Computed values

DFT-LDA run on Ti4C2AsSe (space group P-6m2), V_Ti× center (site 2 of 2), 32-atom cell finished: electronic density of states near the Fermi level (within about 0.4 eV) = 0.499 states/eV per atom
hybrid DFT (HSE06) run on TaWMo2Ru2Pt2 (space group Cmmm) finished: theoretical energy gap = 0.00 eV
DFT (r2SCAN) run on Ti2In(11-20) surface (space group P63/mmc), 9.4 Å film finished: work function Φ = 4.44 eV
DFT (r2SCAN) run on Ir3RhIn4 (space group I4/mmm), (100) surface, 11.4 Å film finished: electronic density of states near the Fermi level (within about 0.2 eV) = 0.414 states/eV per atom